Calculated properties

| formula | symmetry | system | method | remark | result |
|---|---|---|---|---|---|
| Au5Cr | P2/m | - | MACE-MPA-0 (machine-learned potential) | not the ground state | lowest optical phonon at the zone centre (negative if imaginary) 64.18 cm⁻¹ |
| RhNb4 | R-3m | - | MACE-MPA-0 (machine-learned potential) | - | lowest optical phonon at the zone centre (negative if imaginary) 117.1 cm⁻¹ |
| MgZn3S4 | P-4m2 | on the lattice of CdZn3S4 | PBEsol | - | lowest optical phonon at the zone centre (negative if imaginary) 70.78 cm⁻¹; mean electronic relative permittivity 5.548; long-wavelength refractive index (mean over directions) 2.355; birefringence (extraordinary less ordinary index) -0.026 |
| ZnIr2Ba2 | R-3m | - | SevenNet-0 (machine-learned potential) | doubtful: it relaxed to a cell whose proportions differ from the given one's by over 8% | lowest optical phonon at the zone centre (negative if imaginary) 35.68 cm⁻¹ |